DFT results

With DFT-HSE06, we obtain for Y₅AuTe₄ (I4/m, No. 87) a calculated bandgap energy of 0.0 eV. Calculations on MgRh₂Sb (Fm-3m, No. 225) with r2SCAN+rVV10 yield a density of 9.40 g/cm³, a decomposition energy (negative if stable) of 63 meV/atom, a cohesive energy per atom of 4.61 eV/atom and an electronic DOS g(EF) of 0.54 per eV per atom. Calculations on ZrNi₄Ge₂ (301) (P4₂/mnm, No. 136) (without spin polarization) with DFT-r2SCAN yield a work function Φ of 4.4 eV. With DFT-r2SCAN, we obtain for TiGe (001) (Pnma, No. 62) a work function Φ of 4.1 eV. With DFT-r2SCAN, we obtain for Cu₃Ta₇O₁₉ (P6₃/m, No. 176) a net spin moment of 0.0 μ_B/atom. Calculations on Ag₈Mg₃Ga₄MoF₂₈ (Pm, No. 6) with DFT-r2SCAN yield a formation energy of -2.4 eV/atom. Calculations on CaCu5-type YFe₅ (10-10) with DFT-r2SCAN yield a surface energy of 1.9 J/m². With DFT-r2SCAN, we obtain for BiCuPdS3 (P212121) a clamped-ion permittivity ε∞ computed with the r2SCAN functional of 18.30. Calculations on RaBa₅Ta₃₆O₉₆ (C2, No. 5) with DFT-r2SCAN yield a density of 8.20 g/cm³, a decomposition energy (negative if stable) of 8 meV/atom and a cohesive energy per atom of 7.29 eV/atom. Calculations on α2-Ti₃Ga with DFT-r2SCAN yield a density of 5.47 g/cm³, a decomposition energy (negative if stable) of 0 meV/atom and an electronic DOS g(EF) of 0.60 per eV per atom. Calculations on copper vanadium selenide (Cu₃VSe₄) (I-42m, No. 121) with DFT-HSE06 yield a calculated direct band gap of 0.99 eV and a calculated Eg (with SOC) of 0.56 eV. Calculations on aluminum monotelluride (AlTe) (P6₃/mmc, No. 194) with r2SCAN+rVV10 yield a density of 4.09 g/cm³ and a cohesive energy per atom of 3.56 eV/atom.